DFT results

[r2SCAN+rVV10] Si(110) with a monolayer of H (one on each outermost Si atom), etch step (*Si)(*SiH)2SiH + CF3(g) → (*Si)(*SiH)2Si• + CHF3(g) (CF3• taking H), A_cell = 1.25 nm²: outward dipole moment of the cell at the TS relative to the unreacted surface = -0.11 e Å, Hirshfeld charge of the reacting Si in the TS = 0.05 e, Hirshfeld charge of the reacting H in the TS = -0.08 e, Hirshfeld charge of the reacting C in the TS = 0.26 e, change in outward dipole moment per cell after the reaction step and removal of any gaseous product, relative to the surface before the step = -0.01 e Å
[r2SCAN+rVV10] a-SiO₂ with a surface fluorine concentration of 4.1 at./nm², etch step (*O)2SiF2 + HF(g) → (*O)SiF3 + *OH (HF breaking the Si-O back bond), 1.45 nm² slab cell, reaction at the Si with starting bonds of 1.56 and 1.58 Å to F and 1.60 and 1.61 Å to O, of which the 1.61 Å one is cleaved (remark: one patch of a glass that a learned potential made; one site of one small amorphous model; the surface is metastable, as it has a lower form): outward dipole moment of the cell at the TS relative to the unreacted surface = 0.09 e Å, μ⊥(products adsorbed) − μ⊥(initial surface) per cell, positive toward the vacuum = 0.10 e Å
[r2SCAN+rVV10] amorphous Si₃N₄ with NH₂ and NH surface densities of 4.3 and 4.3 nm⁻², etch step (*N)3SiF + H2O(g) → (*N)2SiF(OH) + *NH (H2O breaking the Si-N back bond), Si site with initial bond lengths Si-F 1.61 Å and Si-N 1.74, 1.74, 1.75 Å, breaking the 1.74 Å bond, 1.16 nm² cell (remark: its edge-sharing tetrahedra may be unusually reactive; one patch of a glass that a learned potential made; one site of one small amorphous model; the surface is metastable, as it has a lower form): μ⊥(products adsorbed) − μ⊥(initial surface) per cell, positive toward the vacuum = -0.18 e Å